## AgCuGaAlS4 [P2221, orthorhombic]
hybrid DFT (HSE06) results
theoretical E_gap: 2.54 eV

## HgCd6Te7 [R3, rhombohedral]
DD-r2SCANH with spin-orbit coupling results
theoretical E_gap: 1.26 eV

## LiNi4CoO6 [C2/m, monoclinic]
r2SCAN+rVV10 results
largest site-resolved magnetic moment: 1.58 μB
magnetic polarization J: 0.00 T
energy of the lowest non-ferromagnetic order relative to the ferromagnetic state: -122 meV per magnetic atom

## Bi2O3 [P-43n, cubic]
DFT (r2SCAN) results
density: 8.74 g cm⁻³
ΔE vs. competing phases: 133 meV atom⁻¹
cohesive energy of the solid: 3.77 eV/atom
experiment: Bi2O3 (P21/c): cohesive energy = 3.61 eV per atom (heats of formation); Bi2O3 (α (bismite), P21/c): density = 9.371 g/cm³ (X-ray)

## LiSbTe2 [R-3m, rhombohedral], (10-17) slab
DFT (r2SCAN) results
γ_surf: 0.24 J/m2

## Ti3Te7 [Pmmn, orthorhombic]
r2SCAN+D4 results
E_f: -0.70 eV/atom

## V5O9 [C2/m, monoclinic]
DFT (r2SCAN) results
average surface energy γ_avg of the Wulff particle: 0.76 J/m2
percentage of total facet area from the dominant form in the equilibrium morphology: 33 %
Wulff shape flatness: 1.24
degree of elongation of the equilibrium particle shape: 1.05
equilibrium morphology sphericity: 0.89
formation energy ΔEf for a 5 nm crystallite: -2.512 eV/atom

## Pa4N5Te3 [P4/nmm, tetragonal]
DFT (r2SCAN) results
theoretical E_gap: 0.00 eV

## BiAuO2 [Pnma, orthorhombic]
DFT (r2SCAN) results
average volume per atom: 17.9 Å³ per atom

## CsLiZn12Al2 [P-62m, hexagonal]
r2SCAN+rVV10 results
E_f: -0.02 eV/atom

## ordered In2Te0.5Se2.5 [Imma, orthorhombic]
hybrid DFT (HSE06) results
theoretical E_gap: 0.25 eV

## Na8Au2Te5Cl30 [P-1, triclinic]
r2SCAN+rVV10 results
shear modulus of elasticity: 6 GPa
Young's modulus: 16 GPa

## ordered Ge0.3125Si0.6875 [P1, triclinic]
hybrid DFT (HSE06) results
theoretical E_gap: 1.07 eV

## BaSr4O5 [R-3m]
DFT (r2SCAN) results
E_f: -2.90 eV/atom

## BeB12H12 [P42/m, tetragonal]
DFT (r2SCAN) results
net magnetic moment μ: 0.00 μB/atom

## KTlGa2S4 [C2/c]
the study of doping limits (r2SCAN, against HSE06's band edges) results
n-type doping limit below the conduction band minimum: 1.00 eV

## NdSmAl2O6 [R32, rhombohedral], (01-18) slab
DFT (r2SCAN) results
γ_surf: 1.73 J/m2

## Bi2MgS4 [Fd-3m, cubic]
G0W0@r2SCAN (with r2SCAN's spin-orbit coupling added) results
theoretical smallest direct gap from G0W0 with spin-orbit coupling: 2.48 eV
theoretical direct QP gap minus fundamental QP gap (G_0W_0, SOC included): 0.46 eV

## Co4PtB3 [I4/mcm, tetragonal]
DFT (r2SCAN) results
density: 10.29 g cm⁻³
cohesive energy of the solid: 5.43 eV/atom
DOS(EF): 0.599 per eV per atom

## K2Mo6Se3S3 [P-3, trigonal]
r2SCAN+rVV10 results
shear modulus of elasticity: 24 GPa
Young's modulus: 61 GPa

## monoclinic Ag3VO4
hybrid DFT (HSE06) results
theoretical direct gap Eg^dir: 2.45 eV

## tetragonal CsN3
DFT (r2SCAN) results
net magnetic moment μ: 0.00 μB/atom

## PbLa2S4 [I-42d, tetragonal]
r2SCAN+rVV10 results
net magnetic moment μ: 0.00 μB/atom

## Li2CdGeS4 [Pmn21, orthorhombic], (010) slab, against: water
band alignment (HSE06, as a correction to r2SCAN+rVV10) results
HER driving force of conduction-band electrons at pH 7 from HSE06: 0.86 eV
HSE06 driving force for water oxidation at pH 7: 1.42 eV
min(HER margin, OER margin) at pH = 7 (HSE06, most stable surface): 0.86 eV

## Ca4Zn2As2Te3 [P-3m1, trigonal], V(Te)× center, Te-rich
r2SCAN+rVV10 results
E_form: 3.61 eV

## CsCe12O24 [P2/m, monoclinic]
r2SCAN+U results
theoretical E_gap: 0.00 eV

## NaBaSnTaO6 [F-43m, cubic], ion: Cu, by: interstitial, directions: 1
HSE06 (on a learned potential's structures, which DFT didn't relax again where its forces were small, with any size correction from that potential's own relaxations, and in HSE06's lattice) results
remark: here with no correction for the supercell's size
HSE06 diffusion barrier for interstitial copper along the most favourable path: 2.86 eV

## TiWFe4Al2 [I41/amd, tetragonal], (103) slab, no spin
DFT (r2SCAN) results
γ_surf: 3.46 J/m2

## Ta8Nb8InSe6S [P4mm, tetragonal]
optB88-vdW results
average volume per atom: 18.9 Å³ per atom

## Ni3Sn2Ir4Te6 [P-3m1, trigonal]
r2SCAN+rVV10 results
remark: the magnetic order is undecided
largest site-resolved magnetic moment: 0.26 μB
magnetic polarization J: 0.00 T
absolute value of the spin polarization at EF: 0.00 %
energy of the lowest non-ferromagnetic order relative to the ferromagnetic state: -1 meV per magnetic atom

## BeSi4O9 [C2]
derived from a search for surface states (r2SCAN) results
remark: may differ on a face or cut of like energy
fraction of the bulk semilocal band gap retained at the surface: 90 %

## HgZn2Te3 [Imm2], interstitial H
the study of a defect (r2SCAN+rVV10, against HSE06's band edges) results
formation energy of the defect with the Fermi level at mid-gap, under growth conditions that favour it: 1.85 eV